Calculated properties

Q: What does r²SCAN give for tetragonal CdRu$_{2}$Sc$_{3}$ in No. 123?
A: The colour CIELAB (L*) is 72, the colour CIELAB (a*) is 0.00, the colour CIELAB (b*) is 1 and the colour CIELAB (C*) is 1.